Calculated properties

## LuCu6O8Br (space group Fm-3m)
r2SCAN results
colour CIELAB (L*): 59
colour CIELAB (a*): 1
colour CIELAB (b*): -1
colour CIELAB (C*): 1

## C8H20N4P2S2 (space group #14)
r2SCAN+rVV10 results
mean Bader basin volume (C): 10.9 Å³
mean Bader basin volume (H): 6.3 Å³
mean Bader basin volume (P): 6.2 Å³
mean Bader basin volume (N): 14.3 Å³
mean Bader basin volume (S): 37.6 Å³

## HfPd6Zn5 (space group #65)
r2SCAN results
states at the Fermi level per eV per atom of its element (Hf 5d): 0.61
states at the Fermi level per eV per atom of its element (Pd 4d): 0.12
states at the Fermi level per eV per atom of its element (Zn 3d): 0.006

## Cu3S4Ti (space group #215)
r2SCAN results
volume: 18 Å³ per atom

## CrF5Zn (space group #15)
r2SCAN+U results
mean electron mass: 1.90 electron masses

## Ga2Rh2Sr (space group #70)
r2SCAN results
states at the Fermi level per eV per atom of its element (Sr 4d): 0.012
states at the Fermi level per eV per atom of its element (Rh 4d): 0.015
states at the Fermi level per eV per atom of its element (Ga 4s): 0.003
states at the Fermi level per eV per atom of its element (Ga 4p): 0.013

## FrK2O2Pt (space group #58)
HSE06 results
calculated band gap: 1.6 eV

## Ce2PbH2 (space group I4/mmm)
r2SCAN results
sunlight absorbed by an opaque piece: 50 %
daylight through a 10 nm film: 24 %
width of hyperbolic range: 0.00 eV
mean interband ε2 from 800 to 2500 nm: 24

## AuSi2Sr (space group #11)
r2SCAN results
states at the Fermi level per eV per atom of its element (Sr 4d): 0.28
states at the Fermi level per eV per atom of its element (Au 5d): 0.069
states at the Fermi level per eV per atom of its element (Si 3p): 0.22

## Ba2CaGe3Pd4 (space group #115)
r2SCAN results
resistivity times mean free path along worst axis: 38.3 ×10⁻¹⁶ Ω m²

## Cl5K2LiMg (space group #36)
r2SCAN+rVV10 results
volume: 24 Å³ per atom

## Cs7F15Ni4 (space group #14)
HSE06 results
sizes of the largest moments within atomic spheres (Ni): 1.74 μB

## MgNiY (space group #12)
r2SCAN results
shear modulus: 24.8 GPa
Young's modulus: 66.0 GPa
Poisson ratio: 0.33
density: 4.63 g/cm³
hydrostatic bulk modulus: 63.6 GPa
universal anisotropy index: 2.0

## CsZnPO4 (space group Pna21)
r2SCAN results
distance to the next valence band: 0.00 eV

## AlCa6Cu2 (space group #71)
r2SCAN results
interband ε2 (0.5 eV): 101
interband ε2 (0.75 eV): 50
interband ε2 (1 eV): 30
interband ε2 (1.25 eV): 20
interband ε2 (1.5 eV): 16
interband ε2 (2 eV): 9.6

## Cu5La2Pd (space group #63)
r2SCAN results
colour CIELAB (L*): 76
colour CIELAB (a*): 6
colour CIELAB (b*): 1
colour CIELAB (C*): 7

## C20H22N4O6S2 (space group #2)
r2SCAN+rVV10 results
mean Bader charge (C): 0.22 e
mean Bader charge (H): 0.15 e
mean Bader charge (O): -1.28 e
mean Bader charge (N): -0.61 e
mean Bader charge (S): 1.26 e

## F6Fr3Zn (space group #225)
r2SCAN results
nearest neighbours (Zn–F): 1.95 Å
nearest neighbours (Fr–F): 2.81 Å

## Sr2OI2 (space group Ibam)
HSE06 results
calculated band gap: 4.3 eV

## half-Heusler RhScTe
r2SCAN results
distance to the next valence band: 0.00 eV

## B2Ir5Mg2Si (space group #127)
r2SCAN results
field gradient Vzz (Mg): 0.91 ×10²¹ V/m²
field gradient's asymmetry (Mg): 0.23
quadrupole coupling size (Mg): 4.39 MHz
highest NQR line (Mg): 1.30 MHz
field gradient Vzz (Si): 3.17 ×10²¹ V/m²
field gradient's asymmetry (Si): 0.00

## C8H13BaCoNO10 (space group #2)
r2SCAN+U+rVV10 results
magnetisation: 0.11 T

## LaSCl (space group P21/c)
HSE06 results
calculated band gap: 3.9 eV

## KTi2Br8 (space group P-1)
r2SCAN+U+rVV10 results
largest spin moment within a sphere: 0.84 μB